wurtzite-structure AlN containing 16.7 at.% calcium and 16.7 at.% silicon relative to total cations, (0001) layer under equibiaxial strain of -2%, one Al32Ca8Si8N48 special quasi-random cell, domain-wall-free polarity inversion through the h-BN-like layered structure
functional: r2SCAN meta-GGA
remark: not checked against measurements
switching barrier: 581.2 meV per formula unit
energy of the reversed state relative to the start, with the dopants left in place: -10.1 meV per formula unit
spontaneous polarization (half the charge switched along c): 136.1 μC/cm²

elementary step AlCl2* → AlCl* + Cl* on the Al/Cu-terminated η2-CuAl(001) surface, with cell axes ordered b < c < a
functional: rev-vdW-DF2
Al-Cl distance in the transition state (breaking bond): 3.27 Å
magnitude of the transition state's imaginary frequency (rigid slab): 61 cm-1
net Bader charge on the adsorbate in the transition state: -0.96 e
zero-point correction to the forward barrier: -0.02 eV

gaseous ReO2Me, name: methyldioxorhenium
functional: G0W0@ωB97X-D3(BJ)//ωB97X-D3(BJ)
remark: not checked against measurements
binding energy of occupied level 7 (counted from the highest, with levels of like energy grouped): 14.5 eV
binding energy of occupied level 8 (counted from the highest, with levels of like energy grouped): 15.1 eV
binding energy of occupied level 9 (counted from the highest, with levels of like energy grouped): 15.9 eV
binding energy of occupied level 10 (counted from the highest, with levels of like energy grouped): 23.5 eV
binding energy of occupied level 11 (counted from the highest, with levels of like energy grouped): 28.5 eV
binding energy of occupied level 12 (counted from the highest, with levels of like energy grouped): 29.3 eV

ZnSe, V_Se, net charge 0 e
functional: r2SCAN meta-GGA
remark: such values missed their lab check, which had only other elements
initial-state Zn 2p binding-energy shift from the perfect crystal (mean over 3 atoms 1.9 Å from the defect's centre): 0.14 eV
initial-state Zn 2p binding-energy shift from the perfect crystal (one atom 3.0 Å from the defect's centre): 0.55 eV
initial-state Se 3d binding-energy shift from the perfect crystal (mean over 6 atoms 3.8 Å from the defect's centre): -0.04 eV
initial-state Se 3d binding-energy shift from the perfect crystal (mean over 3 atoms 3.9 Å from the defect's centre): -0.11 eV
initial-state Se 3d binding-energy shift from the perfect crystal (mean over 3 atoms 4.0 Å from the defect's centre): 0.18 eV